With evGW0, we obtain for Ba2O5Se in C2/m a calculated band gap E_g of 4.96 eV.

With DFT-r2SCAN, we obtain for Co3SnB in Pm-3m a calculated band gap E_g of 0.00 eV.

Calculations on AlRb2H4F in P4/mmm with DFT-HSE06 yield a calculated band gap E_g of 2.95 eV.

Calculations on In5RbS8 in C2/m with DFT-HSE06 yield a calculated band gap E_g of 2.37 eV.

Calculations on Rb3AuGe4 in Pmmn (start: r²SCAN) with GW (G0W0@r2SCAN) yield a calculated band gap E_g of 1.62 eV.

With DFT-HSE06, we obtain for Bi2Ra5O2 in P4/mmm a calculated band gap E_g of 0.74 eV.

With DFT-HSE06, we obtain for Na5AgO4 in C2/m a calculated band gap E_g of 2.78 eV.

With HSE06 with spin-orbit coupling, we obtain for Sn4Te3Se in P2/c a calculated band gap E_g of 0.14 eV.

With r2SCAN+U+rVV10, we obtain for VB2F8 in C2/m a calculated band gap E_g of 3.75 eV.

Calculations on Cr3Ta2B4 in C2/m with DFT-r2SCAN yield a calculated band gap E_g of 0.00 eV.

Calculations on MgBa2O3 in Fddd with DFT-HSE06 yield a calculated band gap E_g of 3.56 eV.

With DFT-r2SCAN, we obtain for VCa3O6 in R-3 a calculated band gap E_g of 0.00 eV.

With DFT-HSE06, we obtain for Ca6N3ClF2 in P-3m1 a calculated band gap E_g of 3.22 eV.

With GW (G0W0@HSE06), we obtain for Ag2RbCl3 in Cmcm a calculated band gap E_g of 4.84 eV.

With DFT-r2SCAN, we obtain for Ni2GaO4 in Fd-3m a calculated band gap E_g of 0.00 eV.

Calculations on MgAg2GeS4 in Pmn21 with DFT-HSE06 yield a calculated band gap E_g of 2.24 eV.